{"compound": "AgMg₂GaS₄", "space_group": "I-42m, no. 121", "system": "excess electron self-trapped as a small polaron", "method": "r2SCAN", "remark": "no self-trapped carrier was found", "trapping energy [eV]": 0.00}
{"compound": "chalcopyrite Ga₂AsP", "system": "P(Ga)", "method": "r2SCAN with HSE06 band edges", "unpaired electrons (charge +2)": 0.00, "unpaired electrons (charge +1)": 1, "unpaired electrons (charge 0)": 0.00, "unpaired electrons (charge -1)": 1, "unpaired electrons (charge -2)": 0.00}
{"compound": "Ge₂ON₂", "space_group": "Cmc2₁, no. 36", "system": "N(Ge), in equilibrium with the phases into which the crystal would decompose", "method": "r2SCAN with HSE06 band edges", "formation energy with Fermi level at valence band top (charge +1) [eV]": 5.72, "formation energy with Fermi level at valence band top (charge 0) [eV]": 8.04, "formation energy with Fermi level at valence band top (charge -1) [eV]": 10.47, "formation energy with Fermi level at valence band top (charge -2) [eV]": 14.28, "formation energy with Fermi level at valence band top (charge -3) [eV]": 19.10}
{"compound": "MgP₂O₆", "space_group": "C2/c, no. 15", "system": "Li(Mg), site 4c at 0.25 0.25 0, in the growth that favours it most", "method": "r2SCAN with HSE06 band edges", "remark": "further charges may be stable", "formation energy with Fermi level at valence band top (charge 0) [eV]": 1.31, "formation energy with Fermi level at valence band top (charge -1) [eV]": 3.37}